Calculated properties

We ran r2SCAN on an O atom (bonded to 2 In and 1 Ga; 3.04 Å from the defect) at interstitial H (charge -1; as H on metal; nearest metals Zn at 1.6 Å, Zn at 1.7 Å, In at 3.2 Å, In at 3.4 Å and Zn at 3.4 Å) in amorphous InGaZnO4 of low density (5.53 g/cm³) (remark: not checked against measurements; a learned potential made the glass; usually not the lowest form at this charge; without the cell's charged background, about 0.2 eV higher per unit of positive charge; with the core hole its sign may differ) and found that its initial-state chemical shift of the O 1s binding energy from its mean in the defect-free film is -0.36 eV and its initial-state O 1s core-level binding energy shift relative to the same atom in the defect-free structure is -0.04 eV.